## Sc2MnSiN4 (#187)
GGA-PBE results
crystallographic density Dx: 4.030 g/cm3
mean NN distance: 1.985 Å
lattice parameter a: 3.549 Å
c lattice constant: 8.649 Å
average distance from the Mn site to its 3 nearest neighbors: 2.049 Å

## LiGaS2 (#160)
GGA-PBE results
crystallographic density Dx: 3.199 g/cm3
mean NN distance: 2.430 Å
lattice parameter a: 3.603 Å
c lattice constant: 19.50 Å
average distance from the Li site to its 5 nearest neighbors: 2.533 Å
experiment: LiGaS2 (Pna21): density = 2.94 g/cm³ (calculated X-ray density)

## rock-salt GeS
GGA-PBEsol results
crystallographic density Dx: 4.573 g/cm3
mean NN distance: 2.669 Å
lattice parameter a: 5.337 Å
average distance from the Ge site to its 6 nearest neighbors: 2.669 Å
experiment: GeS (amorphous): density = 3.31 g/cm³ (red-brown form, specific gravity)

## Ba4HgSnS6 (#164)
GGA-PBE results
crystallographic density Dx: 4.943 g/cm3
mean NN distance: 3.066 Å
lattice parameter a: 4.431 Å
c lattice constant: 20.96 Å
average distance from the Ba site to its 6 nearest neighbors: 3.166 Å

## SbVSe4 (#187)
PBE+D3(BJ) results
crystallographic density Dx: 6.062 g/cm3
mean NN distance: 2.654 Å
lattice parameter a: 3.465 Å
c lattice constant: 12.87 Å
average distance from the Se site to its 3 nearest neighbors: 2.654 Å

## K4AgCl5 (Immm)
GGA-PBE results
crystallographic density Dx: 2.445 g/cm3
mean NN distance: 3.029 Å
lattice parameter a: 4.357 Å
unit-cell edge length b: 6.294 Å
c lattice constant: 21.87 Å
average distance from the K site to its 6 nearest neighbors: 3.152 Å

## Cs5AgSe3 (#189)
GGA-PBE results
crystallographic density Dx: 3.898 g/cm3
mean NN distance: 3.203 Å
lattice parameter a: 9.633 Å
c lattice constant: 5.351 Å
average distance from the Cs site to the atoms in its nearest-neighbour shell: 3.677 Å

## PbCd3Se4 (#160)
GGA-PBE results
crystallographic density Dx: 5.538 g/cm3
mean NN distance: 2.721 Å
lattice parameter a: 4.420 Å
c lattice constant: 45.73 Å
average distance from the Se site to the atoms in its nearest-neighbour shell: 2.740 Å